First-principles data

1. monoclinic ZrO2, F interstitial next to Ga at the Zr position, charge -1, spin 1/2, about C1 symmetry, nucleus: Zr with 8 O at 2.05 to 2.36 Å, 2.22 Å from the atom with the most spin: DFT-HSE06 (remark: this charge is never the stable one; the isotropic part is numerically unsure by about 3 MHz; the isotropic part lacks core polarization) principal ⁹¹Zr hyperfine value (smallest in size) 13.3 MHz, principal ⁹¹Zr hyperfine value (middle in size) 13.8 MHz, principal ⁹¹Zr hyperfine value (largest in size) 14.8 MHz